DFT results

r²SCAN gives a Sr3LaRhO6(11-20) slab in R-3c (top layer 2 Sr, then 2 O, from the bulk band edges) an electron affinity (EA) of 0.50 eV.

r2SCAN+rVV10 predicts that an AgHg2InS4(101) slab in I-42m (top layer half a layer of Ag, then S, from the bulk band edges) has an electron affinity (EA) of 5.68 eV.

HSE06 predicts that a Ba2Nb2O7(010) slab in Cmc2_1 (top layer O, then BaO, from the bulk band edges) has an electron affinity (EA) of 3.37 eV.

r²SCAN predicts that an ordered Ge0.25Si0.75(001) slab in P-4m2 (top layer Ge, then Si, from the bulk band edges) has an electron affinity (EA) of 4.37 eV.

HSE06 gives a Sr2Cu2ZnO2S2(001) slab in I4/mmm (top layer half a layer of Cu, then S, from the bulk band edges) an electron affinity (EA) of 2.47 eV.

HSE06 gives an Ag2Cu(NO3)4(001) slab in P-1 (top layer O (out of NO), then half a layer of O, N (out of NO), O, N (out of NO) and O, from the bulk band edges) an electron affinity (EA) of 5.37 eV.

r2SCAN+U predicts that the (011) facet of stibivanite-2O (VSb2O5) (top layer O, then Sb, O and VO, from the bulk band edges) has an electron affinity (EA) of 3.11 eV.

r2SCAN+U predicts that the (010) surface of ZnMnSi2O6 in C2/c (ending in Zn (out of ZnO2) over 2 O (out of ZnO2) and Mn, from the bulk band edges) has an electron affinity (EA) of 2.94 eV.

HSE06 gives an yttrium(III) selenide(001) slab in Fddd (top layer YSe2, then Y2Se2, from the bulk band edges) an electron affinity (EA) of 3.48 eV.

HSE06 predicts that a calcium cyanamide(100) slab in Pnma (top layer N, then C, from the bulk band edges) has an electron affinity (EA) of 0.65 eV.

r2SCAN+rVV10 gives an yttrium iodide(10-17) slab in R-3 (top layer I, then I and Y, from the bulk band edges) an electron affinity (EA) of 3.53 eV.

r²SCAN predicts that the (001) surface of Sr3WO6 in P21/c (ending in O over O and SrW, from the bulk band edges) has an electron affinity (EA) of 2.09 eV.

HSE06 predicts that a Sr2MgRhO6(001) slab in I4/m (top layer MgRhO4, then Sr2O2, from the bulk band edges) has an electron affinity (EA) of 5.72 eV.

r²SCAN gives the (102) surface of BeAl2SiN4 in I-42m (ending in BeAl2SiN4 over BeAl2SiN4, from the bulk band edges) an electron affinity (EA) of 2.59 eV.

HSE06 gives the (11-1) facet of potassium hexachlororuthenate(IV) in C2/m (top layer KCl2, then Cl, from the bulk band edges) an electron affinity (EA) of 5.13 eV.

r²SCAN predicts that the (110) surface of Bi3AlO6 in Cmc21 (ending in O over Bi, O and Al, from the bulk band edges) has an electron affinity (EA) of 2.70 eV.

r2SCAN+rVV10 predicts that the (012) surface of β-GeSe2 in P21/c (ending in Se (out of GeSe) over Ge, 2 Se (out of GeSe3), 2 Se, Se, 2 Ge, GeSe (out of GeSe3), Se, GeSe2, Ge (out of GeSe) and Se, from the bulk band edges) has an electron affinity (EA) of 4.08 eV.

HSE06 predicts that a cadmium sulfate(110) slab in Cmcm (top layer O, then S and 2 O, from the bulk band edges) has an electron affinity (EA) of 5.77 eV.

r2SCAN+rVV10 gives the (01-111) surface of rhombohedral Bi2Te3 in R-3m (ending in Te (out of BiTe) over Bi (out of BiTe) and Te, from the bulk band edges) an electron affinity (EA) of 4.31 eV. When Bi2Te3 (R-3m) is measured, the electron affinity is 5.2 eV.

r2SCAN+U gives a MnSnVF6(10-10) slab in P-31c (top layer Mn (out of MnV), then half a layer of F, half a layer of F, V (out of MnV) and Sn2F4, from the bulk band edges) an electron affinity (EA) of 2.45 eV.

HSE06 gives an ordered Sr0.5Ca0.5O2(001) slab in C2/m (top layer O, then Sr, from the bulk band edges) an electron affinity (EA) of 0.71 eV.

HSE06 predicts that the (100) surface of cubic SrTiO3 in Pm-3m (ending in half a plane of TiO2 over SrO, from the bulk band edges) has an electron affinity (EA) of 3.13 eV. Measurements on SrTiO3 (Pm-3m) find an electron affinity of 3.9 eV.

r²SCAN predicts that a germanium nitride(0001) slab in P31c (top layer 3 N, then Ge3N, from the bulk band edges) has an electron affinity (EA) of 4.22 eV.

HSE06 predicts that a BaNd2PtO5(101) slab in P4/mbm (top layer Nd, then 2 O, from the bulk band edges) (remark: 4f levels left out) has an electron affinity (EA) of 1.01 eV.